Simulation summary

thermal ALD of HfSi on Si-terminated HfSi(210) (axes b < c < a) from HfBr4, then SiH2Cl2, doses: 10 Pa for 2 s then 100 Pa for 10 s, with 5 s purges by a mean-field microkinetic model on optB88-vdW//rev-vdW-DF2 (worse than guessing on published processes) (remark: this model missed its lab check; some by-products' volatility is assumed; no growth of HfSi; that may be false, as this functional puts deposition too far uphill) → net growth per cycle of hafnium at a deposition temperature of 100 °C 0.00 atoms/nm², net growth per cycle of silicon at a deposition temperature of 100 °C 0.00 atoms/nm², net growth per cycle of hafnium at a deposition temperature of 200 °C 0.00 atoms/nm², net growth per cycle of silicon at a deposition temperature of 200 °C 0.00 atoms/nm², net growth per cycle of hafnium at a deposition temperature of 300 °C 0.00 atoms/nm², net growth per cycle of silicon at a deposition temperature of 300 °C 0.00 atoms/nm²